Calculated properties

compound	symmetry	case	method	remark	quadrupole coupling constant C_Q(²⁷Al) [MHz]	∫(ρ↑ − ρ↓) dV over the atom's Voronoi cell [electrons]
wurtzite aluminum nitride	P63mc, hexagonal	Sb_N, charge +1, spin 1/2, about C3v symmetry, nucleus: Al with 4 N at 1.88 to 1.89 Å, 4.56 Å from the atom with the most spin, mean of 6 alike	DD-PBE0 on HSE06 geometries	-	0.93	0.002
sapphire (alumina)	-	Se_O, charge +1, spin 1/2, about C2 symmetry, nucleus: Al with 5 O at 1.76 to 2.12 Å and 1 Se at 2.33 Å, 2.33 Å from the atom with the most spin, mean of 2 alike	DD-PBE0 on HSE06 geometries	this charge is never the stable one	-9.18	0.024